First-principles data

| Formula | System | Functional | Remark | Result |
|---|---|---|---|---|
| gaseous Pd(OH)(dmap)⁺ | cation of: (1-dimethylamino-2-propoxo)(hydroxo)palladium | ωB97M-V//ωB97X-D3(BJ) | the ion is at best metastable | multiplicity of the electronic ground state 2 |
| gaseous Re(SiH3)Cl4 | - | ωB97M-V//ωB97X-D3(BJ) | - | ground-state spin multiplicity (2S+1) 3 |
| gaseous W(vtms)(CO)4⁺ | rearranged, cation of: tetracarbonyl(vinyltrimethylsilane)tungsten | ωB97M-V//ωB97X-D3(BJ) | - | multiplicity of the electronic ground state 2 |
| gaseous W(OSiH2OSiH2OSiH2OSiH2Cl)Cl4 | - | ωB97M-V//ωB97X-D3(BJ) | - | ground-state spin multiplicity (2S+1) 2 |
| gaseous Ni(OOH)Cl | - | ωB97M-V//ωB97X-D3(BJ) | - | ground-state spin multiplicity (2S+1) 3 |
| gaseous Cr(OHCH2O)(OH)Cl2 | - | ωB97M-V//ωB97X-D3(BJ) | - | ground-state spin multiplicity (2S+1) 3 |
| gaseous RuH(OH)Cl4 | - | ωB97M-V//ωB97X-V | a structure keeps a stray imaginary mode; spin-contaminated; a species has a lower, rearranged form | ground-state spin multiplicity (2S+1) 3 |
| gaseous Rh(NH2)2F4 | - | ωB97M-V//ωB97X-D3(BJ) | - | ground-state spin multiplicity (2S+1) 4 |
| gaseous RuCl2F3 | - | ωB97M-V//ωB97X-D3(BJ) | - | ground-state spin multiplicity (2S+1) 4 |
| gaseous NiF(iPr-amd)⁺ | cation of: (N,N'-diisopropylacetamidinato)fluoronickel | ωB97M-V//ωB97X-D3(BJ) | a ground state's spin is unsure | multiplicity of the electronic ground state 4 |
| gaseous Mo(NCMe)2 | name: bis(acetonitrile)molybdenum | ωB97M-V//ωB97X-D3(BJ) | - | multiplicity of the electronic ground state 3 |
| gaseous Ni(OH)(hfac)⁺ | cation of: (hexafluoroacetylacetonato)(hydroxo)nickel | ωB97M-V//ωB97X-D3(BJ) | a ground state's spin is unsure; spin-contaminated | multiplicity of the electronic ground state 2 |
| gaseous CuF(hfac)⁺ | cation of: fluoro(hexafluoroacetylacetonato)copper | ωB97M-V//ωB97X-D3(BJ) | a ground state's spin is unsure | multiplicity of the electronic ground state 3 |
| gaseous Ru(OH)3F2 | - | ωB97M-V//ωB97X-D3(BJ) | - | ground-state spin multiplicity (2S+1) 2 |
| gaseous Mo(NHSiH2NHSiH2N(CH3)2)(N(CH3)2)3 | - | ωB97M-V//ωB97X-D3(BJ) | - | ground-state spin multiplicity (2S+1) 1 |
| gaseous W(CO)5(thf)⁺ | cation of: pentacarbonyl(tetrahydrofuran)tungsten | ωB97M-V//ωB97X-D3(BJ) | - | multiplicity of the electronic ground state 2 |